DFT results

r2SCAN on r2SCAN+rVV10 geometries predicts that a surface O atom (bonded to 3 Hf, and to Zr of the adsorbate; 1.2 Å below the adsorbate-free surface's top heavy atom) beside the adsorbed product of the step O-Zr(NMe2)3* + H2O → O-Zr(NMe2)2(OH)* + HNMe2 (earlier: Zr(NMe2)4 binds at O-H and loses NMe2 as HNMe2) on hydroxylated monoclinic HfO2 (-111) facet with 2.3 terminal OH and 2.3 μ-OH groups per nm² (surface coverage 0.76 nm⁻²) (remark: the product may have lower forms) has a Bader charge of O (ground state) of -1.37 e and a Bader charge of O (with the core hole, counting its charge) of -0.84 e.
r²SCAN predicts that the yttrium–hydrogen complex (Y_Hf–H_i) in ordered Hf0.5Zr0.5O2 (space group Pc) (polar orthorhombic phase, Hf and Zr in alternate (001) planes, charge -2, atom: O with 2 Zr at 2.08 to 2.32 Å, 1 Hf at 2.18 Å, 1 Y at 2.23 Å and 2 O at 2.42 to 2.44 Å, 2.2 Å from the defect) has a Bader charge of O (ground state) of -1.35 e and a change in the Bader charge of O (from the perfect crystal) of -0.03 e.